Simulation summary

GdKTe2 (R-3m, #166) was studied in DFT-PBEsol, where its hole mass (harmonic mean over directions) equals 0.291 m_e and its largest spin moment on one atom equals 6.955 μB.
C6H5NSe3 (P2_1/m, #11) (at 1 GPa) was studied in rVV10 (remark: doubtful), where its hole mass (harmonic mean over directions) equals 1.708 m_e.